Task: estimate the DFT (PBEsol) result for gallium niobate (GaNbO₄) in C2/m (+1.5% (001) biaxial strain, out-of-plane dimension fixed).
Answer: static ε_r 18.3

Task: estimate the DFT (PBEsol) result for ordered TiTa₀.₅Nb₀.₅Ru₂ in P4/mmm (remark: without LO-TO splitting).
Answer: highest phonon wavenumber at q = 0 (without LO–TO splitting) 250 cm-1

Task: estimate the DFT (PBEsol) result for ordered SnS₀.₂₅Se₀.₂₅Te₀.₅ in R3m.
Answer: formation enthalpy -0.36 eV/atom

Q: What does hybrid DFT (HSE06) give for PbBiO₂F in P2₁/m (under uniaxial strain of -0.75% in the [001] direction)?
A: The theoretical direct band gap is 3.414 eV.

Task: estimate the DFT (PBEsol) result for LiSrAs in P4/nmm.
Answer: theoretical band-gap energy 0.70 eV

Task: estimate the DFT (r2SCAN) result for Zr₃CuAl₃Sn₂ in P6̄2m.
Answer: formation enthalpy -0.47 eV/atom

Q: What does optB88-vdW give for Li4Sr3SnPbN6 in Cm?
A: The effective mass of electrons is 0.22 m₀.

Q: What does PET-OMat-S (machine-learned potential) give for Mg₂Ge₃ in Pnnm?
A: The B_0 is 50 GPa.

Task: estimate the DFT (PBEsol) result for IrAg₂In₃ in P2/m.
Answer: V/N 18.6 Å3/atom

Task: estimate the AM05 result for Na2Ga2SSe3 in C2.
Answer: formation enthalpy -0.86 eV/atom

Task: estimate the optB88-vdW result for ordered PtSe₀.₂₅S₀.₇₅ in I4̄2m.
Answer: formation enthalpy -0.42 eV/atom

Task: estimate the hybrid DFT (HSE06) result for AgHg₂GaSe₂S₂ in Fmm2.
Answer: effective mass of electrons 0.09 m₀

Task: estimate the DFT (r2SCAN) result for In3Ga5As8 in P3m1.
Answer: lowest Γ-point phonon frequency excluding acoustic modes (imaginary reported as negative) 26.19 cm-1, mean κ_lat (T = 300 K) 15.52 W m⁻¹ K⁻¹, in-plane (⊥ c) lattice thermal conductivity at 300 K 17.85 W m⁻¹ K⁻¹, lattice thermal conductivity κ_L along c at 300 K 10.85 W m⁻¹ K⁻¹ and average lattice thermal conductivity of the isotopically pure crystal at 300 K 15.68 W m⁻¹ K⁻¹

Task: estimate the DFT (r2SCAN) result for NaLa2TaS5O in P1.
Answer: directionally averaged hole effective mass (harmonic mean) 0.723 m₀ and frequency of the highest optical mode at Γ in the computed cell 576.4 cm-1

Q: What does rMS-RPBEl give for Zr₃Te₂Se in R32?
A: The alloy formation enthalpy from the P6̄m2 parent compounds ZrTe and ZrSe is 40.70 meV atom⁻¹.

Q: What does hybrid DFT (HSE06) give for ZnInF₆ in R3̄ (+5.4% shear deformation between [0001] and [11̄00])?
A: The density of electronic states g(E) within roughly 0.2 eV on either side of the Fermi level is 0.385 states/eV per atom, the energy relative to the unstrained structure is 3.813 meV atom⁻¹ and the stress in shear is 1.559 GPa.